{"formula": "aqueous-phase attack of the HF2⁻ ion that cleaves the Si–N bond of Si(NH2)2(OH)-NHSiH3 (a cluster representing silicon nitride)", "case": "4 additional explicit H₂O, etchant at 1 mol L⁻¹, alternative pathway (associative) rather than the lowest found", "xc": "r2SCAN-D4/SMD//B3LYP-D4", "remark": "this method missed its lab check; ωB97M-V's Si-N barriers are far below those from measured etch rates", "overall free-energy barrier ΔG‡ (25 °C, largest climb from the reactants or any earlier minimum) [kJ/mol]": 85.8}
{"formula": "non-crystalline In-Zn oxide of metal composition In:Zn = 1:3", "case": "Zn atom (bonded to 4 O; 2.99 Å from the defect) at an O vacancy holding one H (charge -1; as H on metal; the missing O was bonded to 1 In and 3 Zn; nearest metals In at 1.5 Å, Zn at 1.8 Å, Zn at 1.9 Å, Zn at 2.2 Å and In at 3.3 Å)", "xc": "HSE06 on r2SCAN geometries", "remark": "such values missed their lab check; a learned potential made the glass; it may ionize in a larger cell; metals trap two of the electrons, and in HSE06 such forms are almost never as stable as charge +1", "⁶⁷Zn quadrupolar coupling constant C_Q [MHz]": -28.1}
{"formula": "non-crystalline In-Ga oxide of metal composition In:Ga = 3:1", "case": "O atom (bonded to 3 In; 3.38 Å from the defect) at an O vacancy holding one H (charge -1; as H on metal; the missing O was bonded to 2 In and 2 Ga; nearest metals Ga at 1.8 Å, In at 2.3 Å, In at 2.6 Å, Ga at 3.4 Å and Ga at 3.5 Å)", "xc": "LAK on r2SCAN geometries", "remark": "such values missed their lab check; a learned potential made the glass; the structure isn't a minimum in HSE06; it may ionize in a larger cell; metals trap two of the electrons, and in HSE06 such forms are almost never as stable as charge +1; includes a lasting rearrangement of the glass", "¹⁷O quadrupole coupling C_Q (eQV_zz/h) [MHz]": 4.12}
{"formula": "non-crystalline In-Zn oxide of metal composition In:Zn = 5:1", "case": "In atom (bonded to 5 O and 1 H; to 6 O without the defect; 2.05 Å from the defect) at an O vacancy holding one H (charge +1; as H on metal; the missing O was bonded to 3 In; nearest metals In at 2.0 Å, In at 2.0 Å, In at 2.2 Å, Zn at 3.3 Å and In at 3.6 Å)", "xc": "LAK on r2SCAN geometries", "remark": "such values missed their lab check, which had only other elements; a learned potential made the glass", "quadrupole coupling constant C_Q of ¹¹⁵In [MHz]": -139}
{"formula": "clean Ag(111) single-crystal surface", "case": "ordered monolayer of the sulfonic acid C18H38O3S (R-SO3H → RSO3* + ½ H2, R = octadecyl), grafting density 3.47 molecules/nm², 1 per simulation cell", "xc": "r2SCAN+rVV10 on rev-vdW-DF2 geometries", "remark": "this kind of calculation missed its lab check; such changes were mostly too negative", "work function shift relative to the uncoated surface [eV]": 0.78}
{"formula": "interstitial Al at the Σ5 (310)[001] symmetric tilt grain boundary in rock-salt TiN", "case": "1 solute atom per 0.57 nm²", "xc": "DFT-r2SCAN", "remark": "not checked against measurements", "energy of the solute at its most stable segregation site minus that at an interstitial site in bulk TiN [eV]": -6.62}
{"formula": "the reaction C2H4* → CH2CH* + H* on Al/Cu-terminated θ-CuAl2(101)", "xc": "r2SCAN+rVV10//rev-vdW-DF2", "remark": "the same calculation in rev-vdW-DF2 missed its lab check", "barrier height from the adsorbed reactant to the transition state [eV]": 1.07, "apparent activation energy relative to the gas-phase reactant [eV]": 0.46}
{"formula": "beta-Si3N4", "case": "Re on the Si site, charge +1, spin 1, about Cs symmetry, nucleus: Si with 4 N at 1.72 to 1.74 Å, 3.09 Å from the atom with the most spin, mean of 2 alike", "xc": "PBEsol on HSE06 geometries", "remark": "the isotropic part lacks core polarization", "²⁹Si isotropic hyperfine coupling constant [MHz]": -13.7, "silicon-29 dipolar hyperfine coupling constant (A∥ − A_iso)/2 [MHz]": -0.87}
{"formula": "missing O atom near the SiO2-on-4H-SiC interface on the polar faces (model 3)", "case": "interface 2 between 4H-SiC (C face, (000-1)) and amorphous SiO2, 5.2 Å into the SiO2, 2 Si nearest neighbours", "xc": "TASK", "remark": "one site in one model; one charge is only metastable; the same calculation in HSE06 missed its lab check", "thermodynamic transition level ε(+1/0) relative to the 4H-SiC valence band maximum [eV]": -0.13}
{"formula": "alpha-quartz SiO2", "sg": "P3221", "case": "F on O's site next to Mg on Si's site, net spin 1 μB at charge 0 and 0 μB at charge -1", "xc": "HISS", "remark": "the carrier changes its orbital on the way; from an extrapolated curve; such barriers missed their lab check, and real ones can be far lower", "classical activation energy for hole capture at charge -1, from the CC diagram [eV]": 0.22}
{"formula": "HCl-treated amorphous HfO2 (bare before treatment, 7.5 HCl/nm² adsorbed)", "case": "1.20 nm² surface cell", "xc": "r2SCAN+rVV10", "remark": "a rebuilt layer, which a real surface needn't reach; one patch of a glass that a learned potential made", "vacuum level offset between the modified and unmodified surfaces (modified minus unmodified), referenced to the bulk-like region of the slab [eV]": 1.20}
{"formula": "gaseous GaBr3(PMe3)", "case": "name: tribromo(trimethylphosphine)gallium", "xc": "binary-encounter-Bethe (BEB) theory on G0W0 levels//ωB97X-D3(BJ)", "remark": "not checked against measurements", "10 eV total electron ionisation (EI) cross-section [Å²]": 0.0743, "12 eV total electron ionisation (EI) cross-section [Å²]": 2.09, "15 eV total electron ionisation (EI) cross-section [Å²]": 6.15, "20 eV total electron ionisation (EI) cross-section [Å²]": 13.0, "30 eV total electron ionisation (EI) cross-section [Å²]": 21.8, "50 eV total electron ionisation (EI) cross-section [Å²]": 28.0}
{"formula": "CdS", "sg": "F-43m, No. 216", "case": "sheared along [1-10] on (111), cell otherwise free to relax", "xc": "DFT-PBEsol", "shear component of the Cauchy stress at an imposed shear strain of 21% [GPa]": 2.03, "shear component of the Cauchy stress at an imposed shear strain of 24.5% [GPa]": 2.19, "shear component of the Cauchy stress at an imposed shear strain of 28% [GPa]": 2.32, "shear component of the Cauchy stress at an imposed shear strain of 31.5% [GPa]": 2.40, "shear component of the Cauchy stress at an imposed shear strain of 35% [GPa]": 2.40, "shear component of the Cauchy stress at an imposed shear strain of 38.5% [GPa]": 2.18}
{"formula": "shorted capacitor of wurtzite Al0.67Sc0.33N (0001) on Pt(111) and under Zr-ended ZrN(111)", "case": "8 cation planes thick, ordered alloy with zigzag chains of the rarer cation, fcc Pt and rock-salt ZrN strained to fit the film, abrupt single-domain model, polarized toward the top interface, at the interface that the polarization points away from", "xc": "r2SCAN+rVV10", "remark": "not checked against measurements", "interface distance d from the film's terminal cations to the electrode's first atomic layer [Å]": 2.55, "buckling Δz of the first electrode plane [Å]": 0.41, "areal charge density σ of the nearer electrode half from Bader analysis [e/nm²]": 0.42, "average net charge on the film's outermost nitrogen atoms from Bader analysis [e]": -1.85, "max. height of film N above the film's terminating cation layer [Å]": 0.47}
{"formula": "rutile TiO2", "sg": "P42/mnm", "case": "Ta on Ti's site, charge 0, spin 1/2, about C2v symmetry, nucleus: O with 3 Ti at 1.86 to 2.03 Å, 2.03 Å from the atom with the most spin, mean of 2 alike, the lower in isotropic coupling's size of 2 such", "xc": "PBEsol on HSE06 geometries", "remark": "the defect's images may have set the spin's place; the sign means little, as η is near 1", "¹⁷O NQCC [MHz]": 0.88}
{"formula": "Al vacancy near the interface of Si3N4 on the polar faces of Al0.25Ga0.75N", "case": "depth 5.8 Å into Al0.25Ga0.75N from interface 1 (metal-face Al0.25Ga0.75N(0001)/Si3N4 interface), bonded to 4 N", "xc": "DFT-HSE06", "remark": "one site in one model; a metastable level; the defect moves or rebonds away from this site; this method missed its lab check", "E(+3/+2) − E_V, with E_V of Al0.25Ga0.75N [eV]": 1.26, "E_CBM(Al0.25Ga0.75N) − ε(+3/+2) [eV]": 2.46, "thermodynamic transition level ε(+3/+2) relative to the valence band maximum of amorphous Si3N4 [eV]": 0.44, "CTL (+3/+2) depth below the a-Si3N4 CBM [eV]": 4.01}
{"formula": "tetragonal polymorph of HfO2 (P42/nmc) with 3.12% of its cation sites taken by Mg and 6.25% by Nb", "case": "zero external stress, random alloy modelled by one Hf29Nb2MgO64 SQS", "xc": "DFT-HSE06", "remark": "not checked against measurements; the tetragonal cell is distorted, and is tetragonal only on average", "short lattice constant of the pseudocubic cell [Å]": 5.066, "intermediate axis length of the pseudocubic unit cell [Å]": 5.092, "longest pseudocubic axis [Å]": 5.234}
{"formula": "amorphous Si42C10O64 cell representing H-free SiOC with 9 at.% C", "case": "reaction Si-C + HCl → Si-Cl + H-C of one molecule with one Si-C bond, reactive Si–C bond of 1.88 Å, one chosen for a low product, attacked Si bound to 3 O and 1 C, leaving C bound to 4 Si, angles 108°, 110° and 128° to the bond", "xc": "PBE0-D3(BJ) on r2SCAN+rVV10 geometries", "remark": "barely checked against measurements; the glass is a bond-switching model; other bonds change too; probably about 0.2 eV too low, to judge by coupled cluster on molecules; the highest of 2 saddles", "transition state energy E_TS (referenced to the free gas and pristine glass) [eV]": 2.90, "activation energy E_a from the lowest-energy pre-reaction state at the bond [eV]": 3.34}
{"formula": "ordered In0.125Al0.875N", "sg": "Cm, No. 8", "case": "Pt on the In site, ordered alloy", "xc": "DD-RSH-CAM", "max. stable charge state q [e]": 3, "lowest thermodynamically stable charge state [e]": -3}
{"formula": "4H-SiC", "sg": "P63mc", "case": "N on C's site next to Ti on Si's site, 4H polytype, charge 0, spin 1/2, on the hexagonal site of C and the quasi-cubic site of Si, about Cs symmetry, nucleus: Ti with 3 C at 2.01 to 2.13 Å and 1 N at 2.11 Å, part of the defect and with the most spin", "xc": "PBEsol on HSE06 geometries", "remark": "transition-metal guests' couplings missed their lab check; much of the isotropic part may be the PAW potential's error; the orbital term is left out, and may be large", "A_iso(⁴⁷Ti) [MHz]": 21.2}
{"formula": "silver at the Σ7 (321)[-111] symmetric tilt grain boundary in fcc iridium", "case": "optimal segregation site, A = 0.83 nm² per solute atom", "xc": "DFT-r2SCAN", "distance from the Ag solute to the nearest Ir atom [Å]": 2.62, "net Bader charge of the Ag solute [e]": 0.18, "Voronoi cell volume of the Ag solute [Å3]": 16.2}
{"formula": "Ag substituting for Al at the Σ5 (310)[001] symmetric tilt grain boundary in L1_2-Al3Sc", "case": "1 solute atom per 1.06 nm²", "xc": "DFT-PBEsol", "remark": "not checked against measurements", "energy of the solute at its most stable segregation site minus that on a substitutional site in bulk Al3Sc [eV]": -0.51}
{"formula": "amorphous Ga-Zn oxide (Ga:Zn = 5:1)", "case": "O atom (neighbours Ga at 1.84 Å (which has 4 O), Ga at 1.86 Å (4 O), Zn at 1.99 Å (4 O)), defect-free, quenched sample 4", "xc": "HSE06 ΔSCF on r2SCAN geometries", "remark": "not checked against measurements; a learned potential made the glass", "O 1s BE shift vs. mean O BE of the defect-free film [eV]": 0.25}
{"formula": "the first transition state in the aqueous cleavage of the Si-Si bond of Si(OH)3-SiH2PH2 (a cluster model of phosphorus-doped silicon) by water", "case": "3 further explicit waters, in pure water, associative path; at this point: Si-O forms", "xc": "B3LYP-D4/C-PCM", "internuclear distance of the scissile Si–Si bond to the leaving group [Å]": 2.338, "imaginary frequency magnitude [cm-1]": 90, "forming Si–O bond distance [Å]": 2.247, "angle between the incoming and leaving groups at the reaction center [degrees]": 84}
{"formula": "freestanding HfO2 membrane with (111) faces and 6 cation layers, derived from the polar oIII polymorph (Pca2_1)", "case": "polar axis: c, cell: 1x2 (90 Å²), adsorbates per cell: 2 each of OH⁻ (positive face) and H⁺ (negative face), dopants per cell: 2 La on Hf sites (middle layers), O vacancies per cell: 1", "xc": "r2SCAN on r2SCAN+rVV10 geometries", "remark": "not checked against measurements; sensitive to the arrangement of H; its sign can depend on which middle layer the dopants took", "change in the vacuum level difference across the slab relative to the undoped slab (positively polarised face minus negatively polarised face) [eV]": -0.98}
{"formula": "gaseous Sb(OH)(OiPr)2", "case": "name: hydroxodiisopropoxoantimony", "xc": "ωB97M-V without VV10//ωB97X-D3(BJ)", "remark": "not checked against measurements", "mean static electronic polarizability volume α′ [Å3]": 18.8}
{"formula": "the reaction Hf(NH3)Cp2Cl2* → Hf(NH3)Cp2Cl* + Cl* on Hf/N-terminated HfN(100)", "xc": "rev-vdW-DF2", "remark": "this method missed its lab check; no saddle, as the path falls straight to the products", "energy of the highest point on the proposed path relative to the adsorbed reactant [eV]": 0.17}
{"formula": "interfacial Pt in the Ru(0001)/β-Si3N4(0001) coincidence-lattice supercell", "case": "substitutional on Ru (1.2 Å from the interface plane, one solute per 1.58 nm²), 25:3 commensurate cells, misorientation 30°, Si3N4 strains 2.6% and 2.6%", "xc": "DFT-r2SCAN", "remark": "not checked against measurements; an idealized interface, with no sites tried inside the Si3N4", "energy of the segregated solute minus that of the solute on a substitutional site in bulk Ru [eV]": -0.75}
{"formula": "reaction Al(CH3)2Cl* → Al(CH3)2* + Cl* on Al-terminated Al3Ta(110) precovered with 8.6 Cl per nm²", "case": "surface cell area 1.4 nm²", "xc": "r2SCAN+rVV10//rev-vdW-DF2", "remark": "the same calculation in rev-vdW-DF2 missed its lab check on clean surfaces' barriers; the surface itself rearranges; an adsorbed state may be short-lived; the layer has a lower arrangement that the search missed; the layer rearranges into a higher form than its reference, and a lower one may exist; may include a further rebuilding of the surface; the reactant is unbound in this method, so this means little", "barrier height from the adsorbed reactant to the transition state [eV]": 1.31}
{"formula": "corundum (Al2O3)", "case": "N interstitial defect, q = +3, defect density 1×10²⁰ cm⁻³, without phonon-carrier scattering, orientational average", "xc": "PBEsol (partly with r2SCAN force constants) + T-matrix and Boltzmann transport", "remark": "the same calculation in r2SCAN missed its lab check on dopants that give free carriers; the defect's scattering is probably a little low", "lattice thermal conductivity at 300 K with a boundary scattering length of 20 nm [W m⁻¹ K⁻¹]": 9.53, "lattice thermal conductivity at 300 K with a boundary scattering length of 100 nm [W m⁻¹ K⁻¹]": 14.7, "lattice thermal conductivity at 300 K with a boundary scattering length of 1000 nm [W m⁻¹ K⁻¹]": 21.8}
{"formula": "uncovered (111) face of palladium", "case": "Cl atom (bonded to 3 Pd of the surface; one of 2 alike) of reacted Cl2 (split into 2 × Cl (on Pd)), coverage = 0.95/nm2", "xc": "RPBE ΔSCF on r2SCAN+rVV10 geometries", "remark": "not checked against measurements; other products may be lower", "Cl 2p3/2 XPS BE shift (ref. Cl bonded to Cl in Cl2 gas, adsorbate-free surface WF added) [eV]": -4.64}
{"formula": "zircon-type HfSiO4", "case": "pair made of an O vacancy and a H interstitial defect, charge -3, atom: Hf with 1 H at 1.87 Å, 6 O at 2.21 to 2.73 Å, 1 Si at 2.52 Å and 1 Hf at 3.05 Å, 1.5 Å from the defect", "xc": "DFT-r2SCAN", "net Bader charge on Hf in the ground state [e]": 1.95, "shift in the QTAIM atomic charge of Hf from its value in the defect-free crystal [e]": -0.79}